crystal  case  theory  result
the first transition state in the aqueous oxidation of the Ge-Si bond of GeH(SiH3)(OH)-SiH3 (a cluster model of SiGe) by H2O2 with NH3  3 further explicit waters, etchant at 1 mol/L, its parts already together, multistep oxidation; at this point: Si-O forms and H transfer  B3LYP-D4/C-PCM  interatomic distance r(Ge-Si) for the bond to the departing group 2.394 Å; unsigned wavenumber of the imaginary mode 192 cm-1
third transition state in the aqueous cleavage of the Ge-Si bond of Ge(OH)2-Si on an edge of a ten-atom cage cut from silicon and capped with H, as on a (100) face, with Si elsewhere (a cluster model of SiGe) by HF2⁻  3 further explicit waters, etchant at 1 mol/L, associative path; at this point: 3 H transfers  B3LYP-D4/C-PCM  interatomic distance r(Ge-Si) for the bond to the departing group 4.184 Å; unsigned wavenumber of the imaginary mode 1496 cm-1
second intermediate in the aqueous oxidation of the Ge-Si bond of Ge(OSiH3)2(SiH3)-SiH3 (a cluster model of SiGe under its native oxide) by H2O2  3 further explicit waters, etchant at 1 mol/L, multistep oxidation; at this point: with the bond broken and nothing in its place  B3LYP-D4/C-PCM  interatomic distance r(Ge-Si) for the bond to the departing group 5.553 Å
transition state in the aqueous cleavage of the Ge-Si bond of GeH3-SiH3 (a cluster model of SiGe) by HF with H3O⁺  3 further explicit waters, etchant at 1 mol/L, its parts already together, direct path with no adduct; at this point: Ge-F forms, Ge-Si breaks and 3 H transfers  B3LYP-D4/C-PCM  interatomic distance r(Ge-Si) for the bond to the departing group 3.032 Å; unsigned wavenumber of the imaginary mode 672 cm-1; forming Ge–F bond distance 1.929 Å; attack angle relative to the bond to the leaving group 165 deg
second transition state in the aqueous oxidation of the Ge-Si bond of Ge(SiH3)(OH)2-SiH3 (a cluster model of SiGe) by HO2⁻  2 further explicit waters, etchant at 1 mol/L, multistep oxidation; at this point: Ge-Si breaks  B3LYP-D4/C-PCM  interatomic distance r(Ge-Si) for the bond to the departing group 2.897 Å; unsigned wavenumber of the imaginary mode 41 cm-1
the second intermediate in the aqueous oxidation of the Ge-Si bond of GeH(OH)2-SiH3 (a cluster model of SiGe) by H2SO5  3 further explicit waters, etchant at 1 mol/L, its parts already together, multistep oxidation; at this point: with the bond broken and nothing in its place  B3LYP-D4/C-PCM  interatomic distance r(Ge-Si) for the bond to the departing group 4.248 Å
first intermediate on the reaction path for Ge–Si cleavage by OH⁻(aq) in SiGe modeled as the GeH2F-SiH3 cluster  3 further explicit waters, etchant at 1 mol/L, associative path; at this point: adduct  B3LYP-D4/C-PCM  interatomic distance r(Ge-Si) for the bond to the departing group 2.385 Å; internuclear separation R(Ge–O) of the new bond 1.947 Å; angle of the new bond relative to the bond to the leaving group 101 deg
the second transition state in the aqueous oxidation of the Ge-Si bond of GeH2(OH)-SiH3 (a cluster model of SiGe) by ClO⁻  3 further explicit waters, etchant at 1 mol/L, multistep oxidation; at this point: Si-O forms, Ge-Si breaks and O-Cl breaks  B3LYP-D4/C-PCM  interatomic distance r(Ge-Si) for the bond to the departing group 2.382 Å; unsigned wavenumber of the imaginary mode 64 cm-1
fourth transition state in the aqueous oxidation of the Ge-Si bond of Ge(SiH3)2(OH)-SiH3 (a cluster model of SiGe) by H2O2  3 further explicit waters, etchant at 1 mol/L, multistep oxidation; at this point: Ge-O forms and O-O breaks  B3LYP-D4/C-PCM  interatomic distance r(Ge-Si) for the bond to the departing group 4.928 Å; unsigned wavenumber of the imaginary mode 311 cm-1; forming Ge–O bond distance 2.688 Å; attack angle relative to the bond to the leaving group 20 deg
the second transition state in the aqueous oxidation of the Ge-Si bond of Ge(OH)3-SiH3 (a cluster model of SiGe) by H2O2 with F⁻  3 further explicit waters, etchant at 1 mol/L, its parts already together, multistep oxidation; at this point: Ge-Si breaks  B3LYP-D4/C-PCM  interatomic distance r(Ge-Si) for the bond to the departing group 2.553 Å; unsigned wavenumber of the imaginary mode 214 cm-1